- Zr atom at the Σ3 twist boundary on the (110) plane of bcc Mo, substituting on the most compressed Mo site, one solute atom per 0.84 nm²: r2SCAN meta-GGA (remark: this method missed its lab check) segregation energy relative to a substitutional site in bulk Mo (negative = favorable segregation) 0.15 eV